Computed values

Compound & Space group & Theory & Remark & ω$_{max}$(Γ) [cm-1] \\
\hline
HoLa2O4Cl & P4/mmm & SevenNet-0 (machine-learned potential) & without LO-TO splitting & 522 \\
Hf$_3$Co$_3$Cu$_4$ & P3m1, #156 & PET-OMat-S (machine-learned potential) & without LO-TO splitting & 255 \\
Au2Ag2Sn3 & Amm2 & PET-OMat-S (machine-learned potential) & without LO-TO splitting & 164 \\
Ag8In & I4/mmm & DFT-PBEsol & without LO-TO splitting & 152 \\
MgHgCd$_2$Te$_4$ & R3m, #160 & MACE-MPA-0+D3(BJ) (machine-learned potential) & without LO-TO splitting & 251 \\
Ba$_2$HfMoO$_6$ & Fm$\bar{3}$m, #225 & SevenNet-0 (machine-learned potential) & without LO-TO splitting & 736 \\
MnPt$_2$Co & I4/mmm, #139 & DFT-PBEsol & not the ground state; without LO-TO splitting & 252 \\
Rb$_2$Ag$_2$HfS$_4$ & C222, #21 & DFT-PBEsol & without LO-TO splitting & 366 \\